Na$_2$LiPSe$_4$ in I-4, #82 was studied in PET-OMat-S (machine-learned potential), where its C44 equals 12.16 GPa, its Poisson's ratio (Hill) equals 0.343, its longitudinal wave velocity of the polycrystalline aggregate equals 3.185 km s⁻¹, its transverse elastic wave velocity in the polycrystal equals 1.559 km s⁻¹ and its Debye temperature derived from elastic moduli equals 177.3 K.

Within PET-OMat-S (machine-learned potential), TbPdAl5 in P4/mmm is found to have a C44 of 55.87 GPa, a Poisson's ratio (Hill) of 0.233, a longitudinal wave velocity of the polycrystalline aggregate of 5.618 km s⁻¹, a transverse elastic wave velocity in the polycrystal of 3.315 km s⁻¹ and a Debye temperature derived from elastic moduli of 413.3 K.

Cu9ZnGa2 in P4/mmm was studied in PET-OMat-S (machine-learned potential), where its C44 equals 71.12 GPa, its Poisson's ratio (Hill) equals 0.345, its longitudinal wave velocity of the polycrystalline aggregate equals 4.494 km s⁻¹, its transverse elastic wave velocity in the polycrystal equals 2.186 km s⁻¹ and its Debye temperature derived from elastic moduli equals 315.0 K.

Within EAM (force field), Au$_2$Ag$_3$ in R-3m, #166 is found to have a C44 of 27.39 GPa, a Poisson's ratio (Hill) of 0.376, a longitudinal wave velocity of the polycrystalline aggregate of 3.431 km s⁻¹, a transverse elastic wave velocity in the polycrystal of 1.530 km s⁻¹ and a Debye temperature derived from elastic moduli of 200.6 K.

Within PBEsol, MoCo$_2$Al in Fm-3m, #225 is found to have a C44 of 129.8 GPa, a maximum site-projected spin moment of 1.053 μ_B and a Poisson's ratio (Hill) of 0.358.

Sr$_2$PtHg in R3m, #160 was studied in PET-MAD-S 1.6 (machine-learned potential), where its C44 equals 12.20 GPa, its Poisson's ratio (Hill) equals 0.348, its longitudinal wave velocity of the polycrystalline aggregate equals 2.753 km s⁻¹, its transverse elastic wave velocity in the polycrystal equals 1.330 km s⁻¹ and its Debye temperature derived from elastic moduli equals 134.3 K.

Within GFN1-xTB (tight binding), CdPb$_4$Te$_5$ in I4/mmm, #139 is found to have a C44 of 10.81 GPa and a Poisson's ratio (Hill) of 0.319.

Mo2Re2FeCoGa2 in P-4m2 was studied in PET-OMat-S (machine-learned potential), where its C44 equals 85.20 GPa, its Poisson's ratio (Hill) equals 0.369, its longitudinal wave velocity of the polycrystalline aggregate equals 5.064 km s⁻¹, its transverse elastic wave velocity in the polycrystal equals 2.305 km s⁻¹ and its Debye temperature derived from elastic moduli equals 321.0 K.

Within MACE-MPA-0 (machine-learned potential), ScTlS2 in R-3m is found to have a C44 of 24.00 GPa, a Poisson's ratio (Hill) of 0.260, a longitudinal wave velocity of the polycrystalline aggregate of 3.858 km s⁻¹, a transverse elastic wave velocity in the polycrystal of 2.198 km s⁻¹ and a Debye temperature derived from elastic moduli of 253.3 K.

RbNaGeF$_6$ in P312, #149 was studied in PET-MAD-S 1.6 (machine-learned potential), where its C44 equals 14.17 GPa, its Poisson's ratio (Hill) equals 0.314, its longitudinal wave velocity of the polycrystalline aggregate equals 3.616 km s⁻¹, its transverse elastic wave velocity in the polycrystal equals 1.885 km s⁻¹ and its Debye temperature derived from elastic moduli equals 242.7 K.

Within SevenNet-0 (machine-learned potential), Fe$_2$CoB$_2$ in P4/mbm, #127 (remark: doubtful: it relaxed to a cell whose proportions differ from the given one's by over 8%) is found to have a C44 of 136.9 GPa, a Poisson's ratio (Hill) of 0.315, a longitudinal wave velocity of the polycrystalline aggregate of 7.340 km s⁻¹, a transverse elastic wave velocity in the polycrystal of 3.817 km s⁻¹ and a Debye temperature derived from elastic moduli of 620.4 K.

VWMn$_4$ in P-3m1, #164 was studied in MACE-MPA-0 (machine-learned potential), where its C44 equals 84.25 GPa, its Poisson's ratio (Hill) equals 0.324, its longitudinal wave velocity of the polycrystalline aggregate equals 5.688 km s⁻¹, its transverse elastic wave velocity in the polycrystal equals 2.902 km s⁻¹ and its Debye temperature derived from elastic moduli equals 420.9 K.

Within PET-OMat-S (machine-learned potential), Y$_6$AlN$_7$ in I4/mmm, #139 is found to have a C44 of 122.0 GPa, a Poisson's ratio (Hill) of 0.194, a longitudinal wave velocity of the polycrystalline aggregate of 7.440 km s⁻¹, a transverse elastic wave velocity in the polycrystal of 4.585 km s⁻¹ and a Debye temperature derived from elastic moduli of 623.6 K.

NbPtAl in P-62m, #189 was studied in PET-OMAD-S (machine-learned potential), where its C44 equals 94.57 GPa, its Poisson's ratio (Hill) equals 0.341, its longitudinal wave velocity of the polycrystalline aggregate equals 4.978 km s⁻¹, its transverse elastic wave velocity in the polycrystal equals 2.443 km s⁻¹ and its Debye temperature derived from elastic moduli equals 326.3 K.

Within MACE-MPA-0 (machine-learned potential), ScAgGa in P-6m2, #187 is found to have a C44 of 32.65 GPa, a Poisson's ratio (Hill) of 0.275, a longitudinal wave velocity of the polycrystalline aggregate of 4.534 km s⁻¹, a transverse elastic wave velocity in the polycrystal of 2.526 km s⁻¹ and a Debye temperature derived from elastic moduli of 314.9 K.

Within PET-OMat-S (machine-learned potential), Ni$_2$ZnSn$_4$ in R-3m, #166 is found to have a C44 of 36.27 GPa, a Poisson's ratio (Hill) of 0.306, a longitudinal wave velocity of the polycrystalline aggregate of 3.927 km s⁻¹, a transverse elastic wave velocity in the polycrystal of 2.076 km s⁻¹ and a Debye temperature derived from elastic moduli of 254.2 K.